Calculated properties

surface reaction CH2NH2(a) → CHNH2(a) + H(a) on the N termination of ε-TaN(10-11); rev-vdW-DF2; C-H bond length in the transition state (breaking bond) 1.51 Å; ν‡ (magnitude of the imaginary frequency, fixed slab) 955 cm⁻¹; net charge on the adsorbate at the saddle point (Bader partitioning) -0.70 e; ZPVE correction to the forward barrier height -0.14 eV
CH2CHCHCH* → CH2CHCHC* + H* on Rh(111); rev-vdW-DF2; C-H bond length in the transition state (breaking bond) 1.56 Å; ν‡ (magnitude of the imaginary frequency, fixed slab) 772 cm⁻¹; net charge on the adsorbate at the saddle point (Bader partitioning) -0.30 e; ZPVE correction to the forward barrier height -0.12 eV
CH2C(O)CHC(CH)O* → CH2C(O)CHC(C)O* + H* on Mo(321); rev-vdW-DF2; C-H bond length in the transition state (breaking bond) 1.50 Å; ν‡ (magnitude of the imaginary frequency, fixed slab) 969 cm⁻¹; net charge on the adsorbate at the saddle point (Bader partitioning) -2.49 e; ZPVE correction to the forward barrier height -0.11 eV
dissociation of adsorbed CH3CH2C into CH3CHC* and H* on Al-terminated Al3Ta(110); rev-vdW-DF2; C-H bond length in the transition state (breaking bond) 1.55 Å; ν‡ (magnitude of the imaginary frequency, fixed slab) 668 cm⁻¹; ZPVE correction to the forward barrier height -0.15 eV
reaction NiCp(NO)* → Ni(cyclo[CCHCHCHCH])(NO)* + H* on Ni/Si-terminated NiSi(111); rev-vdW-DF2; C-H bond length in the transition state (breaking bond) 1.59 Å; ν‡ (magnitude of the imaginary frequency, fixed slab) 1192 cm⁻¹; net charge on the adsorbate at the saddle point (Bader partitioning) -2.67 e; ZPVE correction to the forward barrier height -0.21 eV
the reaction CH3N(C)CH2* + O* → CH3N(C)CH* + OH* on Ni(111); rev-vdW-DF2; C-H bond length in the transition state (breaking bond) 1.39 Å; H-O bond length in the transition state (forming bond) 1.26 Å; ν‡ (magnitude of the imaginary frequency, fixed slab) 1561 cm⁻¹; net charge on the adsorbate at the saddle point (Bader partitioning) -1.04 e; ZPVE correction to the forward barrier height -0.18 eV
the reaction Ru(dmbd)* + O* → Ru(CH3C(CH)C(CH2)CH3)* + OH* on Ru(10-11), dmbd: 2,3-dimethylbutadiene; rev-vdW-DF2; C-H bond length in the transition state (breaking bond) 1.42 Å; H-O bond length in the transition state (forming bond) 1.25 Å; ν‡ (magnitude of the imaginary frequency, fixed slab) 1486 cm⁻¹; net charge on the adsorbate at the saddle point (Bader partitioning) -0.68 e; ZPVE correction to the forward barrier height -0.12 eV
CH2CHCHC* → CHCHCHC* + H* on Ir(211); rev-vdW-DF2; C-H bond length in the transition state (breaking bond) 1.43 Å; ν‡ (magnitude of the imaginary frequency, fixed slab) 636 cm⁻¹; net charge on the adsorbate at the saddle point (Bader partitioning) -0.45 e; ZPVE correction to the forward barrier height -0.12 eV
CH3NH2* dissociation to CH2NH2* + H* on the CoAl(110) surface exposing both Al and Co; rev-vdW-DF2; C-H bond length in the transition state (breaking bond) 1.51 Å; ν‡ (magnitude of the imaginary frequency, fixed slab) 849 cm⁻¹; net charge on the adsorbate at the saddle point (Bader partitioning) -0.17 e; ZPVE correction to the forward barrier height -0.17 eV
CH4* → CH3* + H* on W(110); rev-vdW-DF2; C-H bond length in the transition state (breaking bond) 1.50 Å; ν‡ (magnitude of the imaginary frequency, fixed slab) 1085 cm⁻¹; net charge on the adsorbate at the saddle point (Bader partitioning) -0.34 e; ZPVE correction to the forward barrier height -0.13 eV
dissociation of adsorbed CH3CHCHC into CH2CHCHC* and H* on Si-terminated CoSi2(111); rev-vdW-DF2; C-H bond length in the transition state (breaking bond) 1.62 Å; ν‡ (magnitude of the imaginary frequency, fixed slab) 922 cm⁻¹; net charge on the adsorbate at the saddle point (Bader partitioning) -0.99 e; ZPVE correction to the forward barrier height -0.18 eV
the reaction CH2C(CH)O* → CH2C(C)O* + H* on Pt(111); rev-vdW-DF2; C-H bond length in the transition state (breaking bond) 1.48 Å; ν‡ (magnitude of the imaginary frequency, fixed slab) 686 cm⁻¹; net charge on the adsorbate at the saddle point (Bader partitioning) -0.20 e; ZPVE correction to the forward barrier height -0.15 eV
the reaction CH3C(N)CH2O* → CH3C(N)CHO* + H* on Cu(111); rev-vdW-DF2; C-H bond length in the transition state (breaking bond) 1.57 Å; ν‡ (magnitude of the imaginary frequency, fixed slab) 872 cm⁻¹; net charge on the adsorbate at the saddle point (Bader partitioning) -1.02 e; ZPVE correction to the forward barrier height -0.19 eV
RuSi(110) (CsCl type, Ru/Si-terminated): cyclo[CH2CH2CH2CHCH]* → cyclo[CH2CH2CHCHCH]* + H*; rev-vdW-DF2; C-H bond length in the transition state (breaking bond) 1.67 Å; ν‡ (magnitude of the imaginary frequency, fixed slab) 709 cm⁻¹; net charge on the adsorbate at the saddle point (Bader partitioning) -0.21 e; ZPVE correction to the forward barrier height -0.14 eV
CH3CH(CH3)NCHCH3* dissociation to CH3CH(CH3)NCCH3* + H* on the NiAl(110) surface exposing both Al and Ni; rev-vdW-DF2; C-H bond length in the transition state (breaking bond) 1.60 Å; ν‡ (magnitude of the imaginary frequency, fixed slab) 750 cm⁻¹; net charge on the adsorbate at the saddle point (Bader partitioning) -0.99 e; ZPVE correction to the forward barrier height -0.15 eV
elementary step CH3CHC* + * → CH2CHC* + H* on tetragonal MoSi2(112) with Si termination; rev-vdW-DF2; C-H bond length in the transition state (breaking bond) 1.51 Å; ν‡ (magnitude of the imaginary frequency, fixed slab) 954 cm⁻¹; net charge on the adsorbate at the saddle point (Bader partitioning) -1.79 e; ZPVE correction to the forward barrier height -0.16 eV
the reaction CHCHCHC* → CCHCHC* + H* on Si-terminated C54-TiSi2(111); rev-vdW-DF2; C-H bond length in the transition state (breaking bond) 1.68 Å; ν‡ (magnitude of the imaginary frequency, fixed slab) 984 cm⁻¹; net charge on the adsorbate at the saddle point (Bader partitioning) -3.17 e; ZPVE correction to the forward barrier height -0.21 eV
dissociation of adsorbed CH2CN into CHCN* and H* on Si-terminated NiSi2(111); rev-vdW-DF2; C-H bond length in the transition state (breaking bond) 1.63 Å; ν‡ (magnitude of the imaginary frequency, fixed slab) 1153 cm⁻¹; net charge on the adsorbate at the saddle point (Bader partitioning) -1.35 e; ZPVE correction to the forward barrier height -0.18 eV
cyclo[CH2CH2CH2CH2CH]* + * → cyclo[CH2CH2CH2CHCH]* + H* on Ti5Si3(0001) (Si/Ti-terminated); rev-vdW-DF2 (remark: the program warned about an electronic state); C-H bond length in the transition state (breaking bond) 1.74 Å; ν‡ (magnitude of the imaginary frequency, fixed slab) 547 cm⁻¹; net charge on the adsorbate at the saddle point (Bader partitioning) -1.09 e; ZPVE correction to the forward barrier height -0.19 eV
the reaction CH4* → CH3* + H* on Hf/N-terminated HfN(100); rev-vdW-DF2; C-H bond length in the transition state (breaking bond) 1.57 Å; ν‡ (magnitude of the imaginary frequency, fixed slab) 1121 cm⁻¹; net charge on the adsorbate at the saddle point (Bader partitioning) -0.58 e; ZPVE correction to the forward barrier height -0.16 eV
the reaction CH3CH2CH2CH2* → CH3CH2CH2CH* + H* on Co(0001); rev-vdW-DF2; C-H bond length in the transition state (breaking bond) 1.61 Å; ν‡ (magnitude of the imaginary frequency, fixed slab) 813 cm⁻¹; net charge on the adsorbate at the saddle point (Bader partitioning) -0.43 e; ZPVE correction to the forward barrier height -0.11 eV
reaction CoCp2* → Co(cyclo[CCHCHCHCH])(Cp)* + H* on Co/Si-terminated CoSi(100) precovered with 20.5 Co per nm², 1.56 nm² of surface per periodic cell; rev-vdW-DF2; C-H bond length in the transition state (breaking bond) 1.62 Å; ν‡ (magnitude of the imaginary frequency, fixed slab) 740 cm⁻¹; net charge on the adsorbate at the saddle point (Bader partitioning) -0.39 e; ZPVE correction to the forward barrier height -0.26 eV
the reaction Zr(N(CH3)2)2* → Zr(CH3NCH2)(N(CH3)2)* + H* on Si-terminated ZrSi2(021) (axes c < a < b); rev-vdW-DF2 (remark: the barrier may be too low, as DFT didn't follow the whole path); C-H bond length in the transition state (breaking bond) 1.67 Å; ν‡ (magnitude of the imaginary frequency, fixed slab) 713 cm⁻¹; net charge on the adsorbate at the saddle point (Bader partitioning) -0.03 e; ZPVE correction to the forward barrier height -0.14 eV
the reaction CH2CHC* → CHCHC* + H* on Al-terminated Al3Ti(110); rev-vdW-DF2; C-H bond length in the transition state (breaking bond) 1.60 Å; ν‡ (magnitude of the imaginary frequency, fixed slab) 1095 cm⁻¹; net charge on the adsorbate at the saddle point (Bader partitioning) -2.90 e; ZPVE correction to the forward barrier height -0.22 eV